Simulation summary

Task: estimate the r2SCAN with half a core hole result for an O atom (neighbours Zn at 2.13 Å (which has 4 O), In at 2.16 Å (5 O), In at 2.16 Å (4 O), In at 2.28 Å (5 O); 2.83 Å from the defect) at an O vacancy (charge +2; the missing O was bonded to 3 In; nearest metals In at 2.2 Å, In at 2.3 Å, In at 2.4 Å, Zn at 2.8 Å and Ga at 3.4 Å) in amorphous InGaZnO4 quenched at 3 K/ps (broadened by 1 eV, energy scale aligned to the experimental peak of ZnO) (remark: such values missed their lab check; a learned potential made the glass; includes a lasting rearrangement of the glass).
Answer: onset of the O K-edge absorption (where the cross-section reaches 0.25 Mb) 531.38 eV, centroid of the O K-edge absorption (over 528 to 548 eV) 538.01 eV, peak energy of the O K-edge absorption (1st of 2 peaks) 533.7 eV and peak energy of the O K-edge absorption (2nd of 2 peaks) 536.1 eV

Task: estimate the r2SCAN with a full core hole result for an O atom (of a hydroxyl; neighbours Zn at 2.03 Å (which has 4 O), In at 2.22 Å (5 O), Ga at 2.27 Å (5 O); H at 0.975 Å; 0.98 Å from the defect) at interstitial H (charge +1; as a hydroxyl; nearest metals Zn at 2.2 Å, Zn at 2.4 Å, In at 2.6 Å, Zn at 2.6 Å and Ga at 2.9 Å) in amorphous In-Ga-Zn-O (In:Ga:Zn = 1:3:2) (broadened by 1 eV, energy scale aligned to the experimental peak of ZnO) (remark: such values missed their lab check; a learned potential made the glass).
Answer: onset of the O K-edge absorption (where the cross-section reaches 0.25 Mb) 533.37 eV, centroid of the O K-edge absorption (over 528 to 548 eV) 539.44 eV, peak energy of the O K-edge absorption (1st of 2 peaks) 534.9 eV and peak energy of the O K-edge absorption (2nd of 2 peaks) 538.7 eV

Task: estimate the r2SCAN with a full core hole result for an O atom (neighbours Ga at 1.86 Å (which has 5 O), Ga at 1.87 Å (4 O), Ga at 1.94 Å (4 O)) in amorphous Ga-Zn-O with Ga:Zn = 2:1 (no defects, quench #3, broadening = 1 eV, energy calibrated to expt. ZnO peak) (remark: such values missed their lab check; a learned potential made the glass).
Answer: onset of the O K-edge absorption (where the cross-section reaches 0.25 Mb) 532.88 eV, centroid of the O K-edge absorption (over 528 to 548 eV) 538.91 eV, peak energy of the O K-edge absorption (1st of 3 peaks) 535.0 eV, peak energy of the O K-edge absorption (2nd of 3 peaks) 538.4 eV and peak energy of the O K-edge absorption (3rd of 3 peaks) 546.1 eV

Task: estimate the LAK with a full core hole on r2SCAN geometries result for an O atom (neighbours Ga at 1.90 Å (which has 4 O), Zn at 2.06 Å (4 O), In at 2.10 Å (4 O), In at 2.29 Å (5 O); 2.2 Å from the defect) at an O vacancy (charge +2; the missing O was bonded to 2 In, 1 Ga and 1 Zn; nearest metals In at 2.1 Å, Zn at 2.3 Å, Ga at 2.5 Å, In at 2.7 Å and In at 3.4 Å) in amorphous In-Ga-Zn-O (In:Ga:Zn = 4:2:3) (broadened by 1 eV, energy scale aligned to the experimental peak of ZnO) (remark: such values missed their lab check; a learned potential made the glass).
Answer: onset of the O K-edge absorption (where the cross-section reaches 0.25 Mb) 531.93 eV, centroid of the O K-edge absorption (over 528 to 548 eV) 538.39 eV, peak energy of the O K-edge absorption (1st of 4 peaks) 534.2 eV, peak energy of the O K-edge absorption (2nd of 4 peaks) 536.6 eV, peak energy of the O K-edge absorption (3rd of 4 peaks) 539.4 eV and peak energy of the O K-edge absorption (4th of 4 peaks) 542.6 eV

Q: What does r2SCAN with half a core hole give for an O atom (neighbours Ga at 1.80 Å (which has 4 O), Ga at 1.89 Å (4 O), Zn at 2.14 Å (5 O)) in amorphous In-Ga-Zn-O (In:Ga:Zn = 2:3:1) (no defects, quench #7, broadening = 1 eV, energy calibrated to expt. ZnO peak) (remark: such values missed their lab check; a learned potential made the glass)?
A: The onset of the O K-edge absorption (where the cross-section reaches 0.25 Mb) is 532.27 eV, the centroid of the O K-edge absorption (over 528 to 548 eV) is 538.97 eV, the peak energy of the O K-edge absorption (1st of 3 peaks) is 534.6 eV, the peak energy of the O K-edge absorption (2nd of 3 peaks) is 537.5 eV and the peak energy of the O K-edge absorption (3rd of 3 peaks) is 544.7 eV.

Q: What does LAK with a full core hole on r2SCAN geometries give for an O atom (neighbours Ga at 1.81 Å (which has 4 O), Ga at 1.83 Å (4 O), Ga at 2.23 Å (5 O)) in amorphous Ga-Zn-O with Ga:Zn = 5:1 (no defects, quench #6, broadening = 1 eV, energy calibrated to expt. ZnO peak) (remark: such values missed their lab check; a learned potential made the glass)?
A: The onset of the O K-edge absorption (where the cross-section reaches 0.25 Mb) is 532.15 eV, the centroid of the O K-edge absorption (over 528 to 548 eV) is 538.53 eV, the peak energy of the O K-edge absorption (1st of 3 peaks) is 534.2 eV, the peak energy of the O K-edge absorption (2nd of 3 peaks) is 536.3 eV and the peak energy of the O K-edge absorption (3rd of 3 peaks) is 541.1 eV.

Task: estimate the r2SCAN with half a core hole result for an O atom (of a hydroxyl; neighbours Zn at 2.06 Å (which has 4 O), In at 2.08 Å (5 O), Zn at 2.14 Å (5 O); H at 1.037 Å; 1.04 Å from the defect) at interstitial H (charge +1; as a hydroxyl; nearest metals In at 2.4 Å, Zn at 2.4 Å, Zn at 2.5 Å, Zn at 2.6 Å and Zn at 2.7 Å) in amorphous In-Ga-Zn-O (In:Ga:Zn = 2:1:3) (broadened by 1 eV, energy scale aligned to the experimental peak of ZnO) (remark: such values missed their lab check; a learned potential made the glass).
Answer: onset of the O K-edge absorption (where the cross-section reaches 0.25 Mb) 532.64 eV, centroid of the O K-edge absorption (over 528 to 548 eV) 540.06 eV, peak energy of the O K-edge absorption (1st of 2 peaks) 537.8 eV and peak energy of the O K-edge absorption (2nd of 2 peaks) 541.0 eV

Q: What does r2SCAN with a full core hole give for an O atom (neighbours In at 2.11 Å (which has 6 O), In at 2.14 Å (5 O), In at 2.15 Å (6 O), In at 2.25 Å (6 O)) in amorphous In2O3 (defect-free, quenched sample 6, 1 eV broadening, energy scale calibrated to ZnO's measured peak) (remark: such values missed their lab check; a learned potential made the glass)?
A: The onset of the O K-edge absorption (where the cross-section reaches 0.25 Mb) is 532.08 eV, the centroid of the O K-edge absorption (over 528 to 548 eV) is 538.20 eV, the peak energy of the O K-edge absorption (1st of 2 peaks) is 534.1 eV and the peak energy of the O K-edge absorption (2nd of 2 peaks) is 538.3 eV.